We ran r2SCAN on Mn6Zn2CN in P4/mmm (remark: the magnetic order is undecided) and found that its largest atomic magnetic moment is 3.29 μ_B, its saturation magnetization is 0.54 T, its magnitude of the spin polarisation P at the Fermi energy is 16 % and its magnetic energy difference ΔE = E_other − E_FM (lowest-energy other order) is -18 meV per magnetic atom.
We ran r2SCAN+rVV10 on Nd2PdGeRu2O12 in P312 (remark: 4f moments left out) and found that its largest atomic magnetic moment is 1.57 μ_B, its saturation magnetization is 0.00 T and its magnetic energy difference ΔE = E_other − E_FM (lowest-energy other order) is -15 meV per magnetic atom.